Simulation summary

- HCHO adsorbed on bare W(110), coverage 0.88 per nm², intact: rev-vdW-DF2 (remark: the same calculation in r2SCAN+rVV10 missed its lab check) binding energy to the surface (negative if bound) -2.47 eV
- CH2C(CH2)NC(CH3)NCCH2 on Ni-terminated δ-Ni2Si(100), axes b < a < c: rev-vdW-DF2 (remark: this method missed its lab check) ΔEf (vs. CH4(g), NH3(g), H2(g)) 7.45 eV
- gas-phase dissociative ionization e⁻ + InMe2F → InMe2⁺ + F + 2 e⁻: PBE0-D3(BJ)//ωB97X-D3(BJ) (remark: not checked against measurements) thermodynamic threshold energy at 0 K 10.87 eV
- Ru(0001) with adsorbed HCHO: detailed balance with unit sticking on optB88-vdW//rev-vdW-DF2 (remark: the same calculation in rev-vdW-DF2 missed its lab check on binding energies) common logarithm of the desorption rate coefficient k_des in s⁻¹ at 200 °C 3.5, common logarithm of the desorption rate coefficient k_des in s⁻¹ at 300 °C 5.8, common logarithm of the desorption rate coefficient k_des in s⁻¹ at 400 °C 7.4